Computed values

At the HSE06 (relaxed in HSE06) level, a substitutional H on an O site in amorphous gallium zinc oxide (Ga/Zn = 2/1) (remark: a learned potential made the glass; not checked against measurements; the RPA puts such levels lower in energy; some of its traps are shallow in r2SCAN, and may ionise in a larger cell) shows a σ[ε(+1/-1)], site-to-site of 0.27 eV and a site-to-site variation (standard deviation) of the +1/-1 level, after any energetically favorable hop at each charge of 0.25 eV.
At the HSE06 (relaxed in HSE06) level, H_i in a-In-Ga-Zn-O (In:Ga:Zn = 1:4:1) (remark: a learned potential made the glass; not checked against measurements; the RPA puts such levels lower in energy) shows a standard deviation across defect sites of the +1/-1 thermodynamic transition level (non-hydride configurations excluded at charge -1) of 0.26 eV.
At the r2SCAN level, N_O in amorphous In-Zn oxide (In:Zn = 1:1) (remark: a learned potential made the glass; not checked against measurements, and a related check on crystals missed; a single hole may be bound too weakly) shows a σ[ε(+1/0)], site-to-site of 0.35 eV, a σ[ε(0/-1)], site-to-site of 0.24 eV, an intersite standard deviation of the height of the (+1/0) level above the top of the valence band of 0.39 eV and an intersite standard deviation of the height of the (0/-1) level above the top of the valence band of 0.27 eV.
According to HSE06 (relaxed in HSE06), low-density a-InGaZnO4 (5.24 g/cm³) with interstitial O (remark: a learned potential made the glass; not checked against measurements, and a related check on crystals missed) has a σ[ε(0/-2)], site-to-site of 0.19 eV, a σ[ε(0/-1)], site-to-site of 0.25 eV, an intersite standard deviation of the height of the (0/-2) level above the top of the valence band of 0.21 eV, an intersite standard deviation of the height of the (0/-1) level above the top of the valence band of 0.23 eV, a σ[ε(-1/-2)], site-to-site of 0.30 eV and an intersite standard deviation of the height of the (-1/-2) level above the top of the valence band of 0.33 eV.
According to HSE06 (relaxed in HSE06), the N_O defect in a-In-Ga-Zn-O with a cation ratio of In:Ga:Zn = 4:1:1 (remark: a learned potential made the glass; not checked against measurements, and a related check on crystals missed) has a σ[ε(0/-1)], site-to-site of 0.37 eV and an intersite standard deviation of the height of the (0/-1) level above the top of the valence band of 0.35 eV.
At the HISS level, O_i in a-In-Ga-Zn-O (In:Ga:Zn = 1:3:6) (remark: a learned potential made the glass; not checked against measurements, and a related check on crystals missed) shows a σ[ε(0/-2)], site-to-site of 0.12 eV and an intersite standard deviation of the height of the (0/-2) level above the top of the valence band of 0.22 eV.
According to HSE06 (relaxed in HSE06), O_i in a-In-Ga-Zn-O (In:Ga:Zn = 2:1:2) (remark: a learned potential made the glass; not checked against measurements, and a related check on crystals missed) has a σ[ε(0/-2)], site-to-site of 0.23 eV, a σ[ε(0/-1)], site-to-site of 0.29 eV, a σ[ε(-1/-2)], site-to-site of 0.24 eV, an intersite standard deviation of the height of the (0/-2) level above the top of the valence band of 0.25 eV, an intersite standard deviation of the height of the (0/-1) level above the top of the valence band of 0.30 eV and an intersite standard deviation of the height of the (-1/-2) level above the top of the valence band of 0.27 eV.
At the HSE06 level, O_i in a-In-Ga-Zn-O (In:Ga:Zn = 3:1:1) (remark: a learned potential made the glass; not checked against measurements, and a related check on crystals missed) shows a σ[ε(0/-2)], site-to-site of 0.25 eV and an intersite standard deviation of the height of the (0/-2) level above the top of the valence band of 0.24 eV.
At the HSE06 level, Cl_O in amorphous In-Ga oxide (In:Ga = 1:2) (remark: a learned potential made the glass; not checked against measurements; some of its traps are shallow in r2SCAN, and may ionise in a larger cell) shows a σ[ε(+1/-1)], site-to-site of 0.23 eV.
According to HSE06 (relaxed in HSE06), H_i in a-In-Ga-Zn-O (In:Ga:Zn = 1:2:1) (remark: a learned potential made the glass; not checked against measurements; the RPA puts such levels lower in energy) has a standard deviation across defect sites of the +1/-1 thermodynamic transition level (non-hydride configurations excluded at charge -1) of 0.25 eV.
According to HSE06, the N_O defect in a-In-Ga-Zn-O with a cation ratio of In:Ga:Zn = 1:1:4 (remark: a learned potential made the glass; not checked against measurements, and a related check on crystals missed) has a σ[ε(+1/-1)], site-to-site of 0.18 eV and an intersite standard deviation of the height of the (+1/-1) level above the top of the valence band of 0.17 eV.
According to HSE06 (relaxed in HSE06), the N_O defect in a-In-Ga-Zn-O with a cation ratio of In:Ga:Zn = 3:1:2 (remark: a learned potential made the glass; not checked against measurements, and a related check on crystals missed) has a σ[ε(+1/-1)], site-to-site of 0.23 eV, a σ[ε(+1/0)], site-to-site of 0.49 eV, a σ[ε(0/-1)], site-to-site of 0.52 eV, an intersite standard deviation of the height of the (+1/-1) level above the top of the valence band of 0.26 eV, an intersite standard deviation of the height of the (+1/0) level above the top of the valence band of 0.48 eV and an intersite standard deviation of the height of the (0/-1) level above the top of the valence band of 0.56 eV.
According to r2SCAN, an O vacancy holding two H in amorphous In-Ga oxide (In:Ga = 1:1) (remark: a learned potential made the glass; not checked against measurements; the RPA puts such levels lower in energy) has a σ[ε(+2/0)], site-to-site of 0.20 eV and a site-to-site variation (standard deviation) of the +2/0 level, after any energetically favorable hop at each charge of 0.25 eV.
According to HISS, N_O in amorphous In-Zn oxide (In:Zn = 1:3) (remark: a learned potential made the glass; not checked against measurements, and a related check on crystals missed; a single hole may be bound too weakly) has a σ[ε(+1/0)], site-to-site of 0.42 eV, a σ[ε(0/-1)], site-to-site of 0.33 eV, an intersite standard deviation of the height of the (+1/0) level above the top of the valence band of 0.43 eV and an intersite standard deviation of the height of the (0/-1) level above the top of the valence band of 0.34 eV.
According to DD-PBE0, the F_O defect in a-In-Ga-Zn-O with a cation ratio of In:Ga:Zn = 2:1:3 (remark: a learned potential made the glass; not checked against measurements; some of its traps are shallow in r2SCAN, and may ionise in a larger cell) has a σ[ε(+1/-1)], site-to-site of 0.34 eV.
According to HSE06, interstitial hydrogen in amorphous indium gallium oxide (In:Ga = 2:1) (remark: a learned potential made the glass; not checked against measurements; the RPA puts such levels lower in energy; some of its traps are shallow in r2SCAN, and may ionise in a larger cell) has a σ[ε(+1/-1)], site-to-site of 0.24 eV and a site-to-site variation (standard deviation) of the +1/-1 level, after any energetically favorable hop at each charge of 0.23 eV.